Calculated properties

Pt₂AgIn₄ intermetallic (R3̄m) | r2SCAN | 450 nm reflectance: 47 % | 550 nm reflectance: 62 % | 633 nm reflectance: 66 % | 650 nm reflectance: 67 %
La₆AuIn intermetallic (I4/mmm) | r2SCAN | 450 nm reflectance: 66 % | 550 nm reflectance: 70 % | 633 nm reflectance: 69 % | 650 nm reflectance: 69 %
Mg4Pd3Cu (R-3m) | r2SCAN | 450 nm reflectance: 58 % | 550 nm reflectance: 61 % | 633 nm reflectance: 79 % | 650 nm reflectance: 82 %
ScAg₃Zn₂ intermetallic (P6₃/mmc) | r2SCAN | 450 nm reflectance: 46 % | 550 nm reflectance: 55 % | 633 nm reflectance: 67 % | 650 nm reflectance: 68 %
Ca2LaCu6 (P6/mmm) | r2SCAN | 450 nm reflectance: 49 % | 550 nm reflectance: 53 % | 633 nm reflectance: 66 % | 650 nm reflectance: 68 %
hafnium aluminum germanide Hf₄AlGe (P4/mcc) | r2SCAN | 450 nm reflectance: 47 % | 550 nm reflectance: 45 % | 633 nm reflectance: 44 % | 650 nm reflectance: 45 %
PrCr2Si2C (P4/mmm) | r2SCAN | 450 nm reflectance: 47 % | 550 nm reflectance: 48 % | 633 nm reflectance: 45 % | 650 nm reflectance: 46 %
MgMnPt₂ intermetallic (I4/mmm) | r2SCAN | 450 nm reflectance: 62 % | 550 nm reflectance: 59 % | 633 nm reflectance: 61 % | 650 nm reflectance: 62 %
Y2PdTe (Cmcm) | r2SCAN+rVV10 | 450 nm reflectance: 34 % | 550 nm reflectance: 32 % | 633 nm reflectance: 36 % | 650 nm reflectance: 37 %
Mg₃TiPd₂ intermetallic (Fd3̄m) | r2SCAN | 450 nm reflectance: 64 % | 550 nm reflectance: 62 % | 633 nm reflectance: 59 % | 650 nm reflectance: 59 %
strontium copper arsenide Sr₃Cu₄As₄ (P3̄m1) | r2SCAN | 450 nm reflectance: 31 % | 550 nm reflectance: 41 % | 633 nm reflectance: 35 % | 650 nm reflectance: 33 %
sodium tantalum nitride NaTa₃N₅ (Cmcm) | r2SCAN | 450 nm reflectance: 30 % | 550 nm reflectance: 21 % | 633 nm reflectance: 21 % | 650 nm reflectance: 22 %
Ba₂AgBi₂ intermetallic (C2/m) | r2SCAN+rVV10 | 450 nm reflectance: 41 % | 550 nm reflectance: 45 % | 633 nm reflectance: 46 % | 650 nm reflectance: 45 %
Y₂Ni₅Zn₅ intermetallic (Pmmm) | r2SCAN | 450 nm reflectance: 57 % | 550 nm reflectance: 58 % | 633 nm reflectance: 60 % | 650 nm reflectance: 60 %
Zr2TiN2 (C2/m) | r2SCAN | 450 nm reflectance: 50 % | 550 nm reflectance: 51 % | 633 nm reflectance: 52 % | 650 nm reflectance: 53 %
Y₃SiSe₂ (Immm) | r2SCAN | 450 nm reflectance: 31 % | 550 nm reflectance: 31 % | 633 nm reflectance: 31 % | 650 nm reflectance: 31 %